First-principles data

formula & case & method & remark & result \\
\hline
oxidative addition Pt(CH$_{3}$)$_{2}$(CO)(g) + Si$_{2}$H$_{6}$(g) → Pt(SiH$_{3}$)$_{2}$(CH$_{3}$)$_{2}$(CO)(g) & - & CCSD(T)//ωB97X-D3(BJ) & the same calculation in ωB97M-V missed its lab check on activation energies; its basis overbinds saddles with such heavy atoms, so the barrier is probably too low & singlet TS enthalpy relative to isolated reactants (T = 298 K) -49.4 kJ mol⁻¹ \\
gas-phase reaction Sn(NiPr2)4 → SnH(NiPr2)3 + iPrN=CMe2 & - & r2SCAN-D4//PBE0-D3(BJ) & not checked against measurements & ΔH‡ (298 K), one step 217.2 kJ mol⁻¹ \\
gas-phase reaction TiCp(OMe)3 + H2 → TiH(OMe)3 + CpH & - & r2SCAN-D4//PBE0-D3(BJ) & not checked against measurements & enthalpy of activation at 298 K (one step, relative to separated reactants) 184.2 kJ mol⁻¹ \\
vapor-phase abstraction reaction of SiHCl$_{3}$ with hydrogen atoms producing SiHCl$_{2}$ and HCl & - & ωB97M-V//ωB97X-D3(BJ) & this method missed its lab check on activation energies & Δ‡H at 298 K (doublet PES, referenced to separated reactants) 77.0 kJ mol⁻¹ \\
formation of MoH(O)(OH)Cl$_{2}$ from MoO$_{2}$Cl$_{2}$ and H$_{2}$ via gas-phase addition & - & ωB97M-V//ωB97X-D3(BJ) & not checked against measurements & singlet TS enthalpy relative to isolated reactants (T = 298 K) 175.8 kJ mol⁻¹ \\
gas-phase reaction Bi(NEtMe)3 + H2O → Bi(NEtMe)2(OH) + HNEtMe & - & r2SCAN-D4//PBE0-D3(BJ) & not checked against measurements; the barrier from the reactants' complex may be much higher & enthalpy of activation at 298 K (one step, relative to separated reactants) -13.6 kJ mol⁻¹ \\
the gas-phase reaction Al(CH3CH(CH3)O)I2 → AlHI2 + CH3C(CH3)O & - & r2SCAN-D4//PBE0-D3(BJ) & the same calculation in ωB97M-V missed its lab check on main-group barriers; the saddle lies below the separated products & enthalpy of activation at 298 K for a single step 105.1 kJ mol⁻¹ \\
gas-phase reaction SiH3OCH(CH3)2 → CH3C(CH3)O + SiH4 & - & r2SCAN-D4//PBE0-D3(BJ) & the same calculation in ωB97M-V missed its lab check on main-group barriers & enthalpy of activation at 298 K for a single step 261.8 kJ mol⁻¹ \\
gas-phase reaction SiCl3(CH2CH2CH3) + SiH(OSiH3)3 → Si(OSiH3)3(SiCl2(CH2CH2CH3)) + HCl & second reactant: a molecular model of a hydride; surface modeled: silica & PW6B95-D3(BJ)//ωB97X-D3(BJ) & not checked against measurements & singlet TS enthalpy relative to isolated reactants (T = 298 K) 220.6 kJ mol⁻¹ \\
gas-phase reaction between HfCl$_{4}$ and SiH$_{3}$ yielding HfCl$_{3}$ and SiH$_{3}$Cl by abstraction & - & PBE0-D3(BJ)//ωB97X-D3(BJ) & the same calculation in ωB97M-V missed its lab check on activation energies; the saddle lies below the separated products; strong spin-orbit coupling is left out & Δ‡H at 298 K (doublet PES, referenced to separated reactants) 30.4 kJ mol⁻¹ \\
the gas-phase ligand exchange SiF4 + AlCl3 → SiClF3 + AlCl2F & - & PW6B95-D3(BJ)//ωB97X-D3(BJ) & not checked against measurements; the saddle lies below the separated products & singlet TS enthalpy relative to isolated reactants (T = 298 K) 17.7 kJ mol⁻¹ \\
formation of MoO(NH$_{2}$NH)(OH)Br$_{2}$ from MoO$_{2}$Br$_{2}$ and N$_{2}$H$_{4}$ via gas-phase addition & - & PBE0-D3(BJ)//ωB97X-D3(BJ) & not checked against measurements & singlet TS enthalpy relative to isolated reactants (T = 298 K) 46.1 kJ mol⁻¹ \\
gas-phase reaction V(OEt)4 → VH(OEt)3 + MeCHO & - & ωB97M-V//PBE0-D3(BJ) & not checked against measurements & ΔH‡ (298 K), one step 193.4 kJ mol⁻¹; activation Gibbs energy ΔG‡ at 298 K and 1 bar for a single step 196 kJ mol⁻¹; activation Gibbs energy ΔG‡ at 500 K and 1 bar for a single step 196 kJ mol⁻¹; activation Gibbs energy ΔG‡ at 700 K and 1 bar for a single step 196 kJ mol⁻¹ \\
gas-phase reaction Pd(Me-amd)2 + H2O → Pd(OH)(Me-amd) + HMe-amd & Me-amd: N,N'-dimethylacetamidinato & r2SCAN-D4//PBE0-D3(BJ) & not checked against measurements; the saddle lies below the separated products; the barrier from the reactants' complex may be much higher & enthalpy of activation at 298 K (one step, relative to separated reactants) 28.8 kJ mol⁻¹ \\
gas-phase reaction GeH3(NEtMe) → GeH4 + MeN=CHMe & - & ωB97M(2)//PBE0-D3(BJ) & not checked against measurements & ΔH‡ (298 K), one step 314.4 kJ mol⁻¹ \\
protonolysis reaction MoOCl$_{4}$(g) + N$_{2}$H$_{4}$(g) → MoO(NH$_{2}$NH)Cl$_{3}$(g) + HCl(g) & - & PBE0-D3(BJ)//ωB97X-D3(BJ) & the same calculation in ωB97M-V missed its lab check on activation energies & singlet TS enthalpy relative to isolated reactants (T = 298 K) -37.7 kJ mol⁻¹ \\
protonolysis reaction SiH$_{2}$Cl$_{2}$(g) + CH$_{3}$OH(g) → SiHCl$_{2}$OCH$_{3}$(g) + H$_{2}$(g) & - & PBE0-D3(BJ)//ωB97X-D3(BJ) & the same calculation in ωB97M-V missed its lab check on activation energies & singlet TS enthalpy relative to isolated reactants (T = 298 K) 101.0 kJ mol⁻¹ \\
gas-phase reaction Zr(MeCp)Et3 → Zr(MeCp)HEt2 + C2H4 & - & r2SCAN-D4//ωB97M-V & not checked against measurements; the saddle lies below the separated products & ΔH‡ (298 K), one step 94.7 kJ mol⁻¹ \\
gas-phase reaction Rh(EtCp)(cod) + NH3 → Rh(NH2)(cod) + EtCpH & cod: 1,5-cyclooctadiene & r2SCAN-D4//PBE0-D3(BJ) & not checked against measurements; the saddle lies below the separated products; the barrier from the reactants' complex may be much higher & enthalpy of activation at 298 K (one step, relative to separated reactants) 125.9 kJ mol⁻¹ \\
the gas-phase reaction CoI2 + SiH4 → CoHI + SiH3I & - & CCSD(T)//PBE0-D3(BJ) & not checked against measurements; the saddle lies below the separated products; spin-orbit coupling is treated only roughly; oxidative addition wasn't searched & enthalpy of activation at 298 K (one step, relative to separated reactants) 79.4 kJ mol⁻¹ \\
the gas-phase reaction VOCl3 + H2O → VOCl2(OH) + HCl & - & ωB97M(2)//PBE0-D3(BJ) & not checked against measurements; the barrier from the reactants' complex may be much higher & enthalpy of activation at 298 K (one step, relative to separated reactants) 61.1 kJ mol⁻¹ \\
the gas-phase protolysis PtCl2(CO)2 + HCOOH → Pt(HCOO)Cl(CO)2 + HCl & - & r2SCAN-D4//ωB97X-D3(BJ) & the same calculation in ωB97M-V missed its lab check on activation energies & singlet TS enthalpy relative to isolated reactants (T = 298 K) 25.1 kJ mol⁻¹ \\
the gas-phase reaction Al(CH3O)I2 → AlHI2 + HCHO & - & r2SCAN+rVV10//PBE0-D3(BJ) & the same calculation in ωB97M-V missed its lab check on main-group barriers; the saddle lies below the separated products & enthalpy of activation at 298 K for a single step 175.1 kJ mol⁻¹ \\
gas-phase reaction HfCp2(OiPr)2 → HfCp2(OH)(OiPr) + propene & - & r2SCAN-D4//PBE0-D3(BJ) & not checked against measurements & ΔH‡ (298 K), one step 244.5 kJ mol⁻¹ \\